Calculated properties

According to HSE06, F on O's site in amorphous In-Ga-Zn oxide (In:Ga:Zn = 2:3:1) (remark: a learned potential made the glass; not checked against measurements; some of its traps are shallow in r2SCAN, and may ionise in a larger cell) has a σ of ε(+1/-1) over sites of 0.40 eV.
According to HSE06, nitrogen substituting for oxygen in amorphous In2O3 (remark: a learned potential made the glass; not checked against measurements, and a related check on crystals missed) has a σ of ε(+1/-1) over sites of 0.23 eV and a standard deviation over sites of the (+1/-1) transition level above the valence band maximum of 0.27 eV.
At the DD-PBE0 level, N on O's site in amorphous In-Zn oxide (In:Zn = 1:5) (remark: a learned potential made the glass; not checked against measurements, and a related check on crystals missed) shows a σ of ε(+1/-1) over sites of 0.20 eV and a standard deviation over sites of the (+1/-1) transition level above the valence band maximum of 0.22 eV.
At the r²SCAN level, interstitial hydrogen in amorphous indium gallium zinc oxide (In:Ga:Zn = 2:1:2) (remark: a learned potential made the glass; not checked against measurements; the RPA puts such levels lower in energy) shows an intersite standard deviation of the (+1/-1) level position (hydride centres only in the -1 state) of 0.17 eV.
According to r²SCAN, interstitial H in amorphous In-Ga-Zn oxide (In:Ga:Zn = 1:1:2) (remark: a learned potential made the glass; not checked against measurements; the RPA puts such levels lower in energy; some of its traps are shallow in r2SCAN, and may ionise in a larger cell) has a σ of ε(+1/-1) over sites of 0.21 eV and a SD of the (+1/-1) CTL over sites, with any downhill hop taken in both charge states of 0.21 eV.
According to HSE06, an O vacancy holding two H in amorphous In-Ga-Zn oxide (In:Ga:Zn = 1:4:1) (remark: a learned potential made the glass; not checked against measurements; the RPA puts such levels lower in energy) has a σ of ε(+2/0) over sites of 0.33 eV and a SD of the (+2/0) CTL over sites, with any downhill hop taken in both charge states of 0.26 eV.
At the HSE06 (relaxed in HSE06) level, an O vacancy in amorphous In-Ga-Zn oxide (In:Ga:Zn = 5:1:3) (remark: a learned potential made the glass; not checked against measurements; the RPA puts such levels lower in energy; leaves out sites that trap nothing; some of its traps are shallow in r2SCAN, and may ionise in a larger cell) shows a σ of ε(+2/0) over sites of 0.21 eV.
According to DD-PBE0, V_OH defect (one H inside an O vacancy) in a-In-Ga-Zn-O with In:Ga:Zn = 10:1:1 (remark: a learned potential made the glass; not checked against measurements; leaves out sites that trap nothing; some of its traps are shallow in r2SCAN, and may ionise in a larger cell) has a σ of ε(+1/-1) over sites of 0.35 eV and a SD of the (+1/-1) CTL over sites, with any downhill hop taken in both charge states of 0.31 eV.